Simulation summary

| Compound | Symmetry | Case | Functional | Result |
|---|---|---|---|---|
| Cr8Ni3Zn | #12 | - | r2SCAN | shear modulus 80 GPa; Young's modulus 199 GPa |
| LaInSb | #12 | treated as non-magnetic | r2SCAN+rVV10 | formation energy -0.96 eV per atom |
| Gd2MgSiO6 | #14 | - | r2SCAN | volume 10.5 Å³ per atom |
| Ti2Ni7 | C2/m | - | r2SCAN | density 8.23 g/cm³; energy above competing phases 86 meV/atom; cohesive energy 4.99 eV/atom; states at Fermi level 0.81 per eV per atom |